r²SCAN molecular dynamics run on bare buckled-dimer Ge(100)-p(2×2) + F (3.1 nm⁻²), recoil ejection of F from the surface, 5.156 eV F recoil perpendicular to and away from the surface, outermost site, 1 F–Ge surface bond, cell area 1.28 nm², 0 K, one run finished: max. F restoring force = 3.32 eV/Å, F height change z − z0 at the peak restoring force = 0.45 Å, θ_exit (from the surface normal, as the F comes clear) = 14 °, E_kin,∥(F) on clearing the surface = 0.04 eV, kinetic energy of the substrate when F clears the surface = 0.15 eV, greatest atomic displacement in the substrate at the instant the recoiling F escapes = 0.38 Å